CdZnSnO4 (Pmc21), N substituting for O (site 1 of 4), 6.25% N / PBE / unit-cell parameter a 3.313 Å / unit-cell edge length b 5.295 Å / cell parameter along the c axis 10.96 Å / ⟨dNN⟩ (dopant site, 3-fold coordination) 2.149 Å / change in average atomic volume 1.921 %
Au2InGa2, (0001) film, about 13 Å thick (on the ordered crystal's own axes), with Sn for the outermost Ga / LDA / near-Fermi-level density of states (DOS, window half-width ≈ 0.2 eV) 0.554 states/eV per atom